Computed values

| formula | space group | system | theory | result |
|---|---|---|---|---|
| rhombohedral MgAl2Se4 | R-3m | - | hybrid DFT (HSE06) | theoretical band gap 2.05 eV |
| monoclinic KSi2As3 | C2/c | temperature: 300 | Boltzmann equation in PET-MAD, on a structure that the potential relaxed and DFT didn't | share of the lattice thermal conductivity that is tunnelling between modes at 300 K by the Boltzmann equation in a learned potential 17.60 %; share of the heat-carrying phonons' scattering that is by four-phonon collisions at 300 K by the Boltzmann equation in a learned potential 11.7 %; free path beyond which half of the heat is carried at 300 K by the Boltzmann equation in a learned potential 17.0 nm; lattice thermal conductivity along a at 300 K by the Boltzmann equation in a learned potential 2.26 W/(m K); lattice thermal conductivity along b at 300 K by the Boltzmann equation in a learned potential 2.28 W/(m K); lattice thermal conductivity along c at 300 K by the Boltzmann equation in a learned potential 0.59 W/(m K) |
| ZnMoO2 | P42/mmc | temperature: 300 | r²SCAN+U | share of the heat-carrying phonons' scattering that is by four-phonon collisions at 300 K by the Boltzmann equation in r2SCAN+U 12.1 %; free path beyond which half of the heat is carried at 300 K by the Boltzmann equation in r2SCAN+U 52.9 nm |
| CuCo2P2N5 | Cmc21 | - | hybrid DFT (HSE06) | theoretical band gap 3.14 eV |
| cubic K7NaPb2Ge6 | Pa-3 | temperature: 300 | Boltzmann equation in PET-MAD, on a structure that the potential relaxed and DFT didn't | share of the lattice thermal conductivity that is tunnelling between modes at 300 K by the Boltzmann equation in a learned potential 64.34 %; share of the heat-carrying phonons' scattering that is by four-phonon collisions at 300 K by the Boltzmann equation in a learned potential 4.7 %; free path beyond which half of the heat is carried at 300 K by the Boltzmann equation in a learned potential 5.0 nm; lattice thermal conductivity along a at 300 K by the Boltzmann equation in a learned potential 0.19 W/(m K); lattice thermal conductivity along b at 300 K by the Boltzmann equation in a learned potential 0.19 W/(m K); lattice thermal conductivity along c at 300 K by the Boltzmann equation in a learned potential 0.19 W/(m K) |
| monoclinic Ca2MgN2 | P21/c | - | DFT (r2SCAN) | volume 15.7 Å³/atom |
| rhombohedral LiLuPt2Be8 | R3m | - | hybrid DFT (HSE06) | theoretical band gap 0.81 eV |
| LaRhSi | P213 | - | DFT (r2SCAN) | volume 21.8 Å³/atom |
| trigonal BiGeSbO6 | P312 | gap: HSE06, wavelength: 193, period: 100, width: 30, height: 150 | r²SCAN with the gap of HSE06, with independent particles | film's refractive index n at 193 nm 2.43; film's extinction coefficient k at 193 nm 1.01 |
| rhombohedral HgNiO2(01-12) | R-3m | - | r²SCAN+U | surface energy 0.51 J/m2 |
| rhombohedral MgFeSi(PO4)3 | R3c | - | r²SCAN+U | energy of formation -2.53 eV/atom |
| tetragonal BeGa2S4 | I-4 | - | hybrid DFT (HSE06) | theoretical band gap 3.90 eV |